First-principles data

r2SCAN+SOC gives the (110) C11b tungsten disilicide surface (film 11.3 angstroms in thickness) a calculated bandgap energy of 0.00 eV. Experimentally, WSi2 (hexagonal, P6222) has a band gap of 0.4 eV (film, from temperature dependence of resistivity, resistivity versus temperature). DFT (r2SCAN) predicts that Bi$_2$Sb$_2$SSe$_5$ in C2/m (remark: doubtful: the gap is so narrow that the bands may be crossed or inverted) has a calculated bandgap energy of 0.07 eV. DFT-LDA gives the (010) surface of HfZrO4 in P21/m (7.2 Å film) a calculated bandgap energy of 3.50 eV. hybrid DFT (HSE06) predicts that Hg$_4$SnGeSe$_8$ in C2 has a calculated bandgap energy of 1.07 eV. DFT-LDA predicts that a (101) slab of thallium gallium telluride (TlGaTe$_2$) in I4/mcm (film 10.5 angstroms in thickness) has a calculated bandgap energy of 0.42 eV. Measurements on bulk TlGaTe2 (I4/mcm) find a band gap of 1.2 eV (indirect). DFT-LDA gives the (010) surface of InGa2As3 in Imm2 (18.3 Å film) a calculated bandgap energy of 0.57 eV. DFT (PBE) predicts that a (100) slab of In$_2$GaN$_3$ (indium gallium nitride) in I-4m2 (film 5.2 angstroms in thickness) has a calculated bandgap energy of 0.45 eV. DFT (PBEsol) gives HfZr$_3$NbC$_3$N$_2$ in Imm2 a calculated bandgap energy of 0.00 eV.